DFT results

W2Mo4RuAg (Pmmm) was studied in DFT (LDA), where its density of states within about 0.2 eV of the Fermi level equals 1.091 states/eV per atom.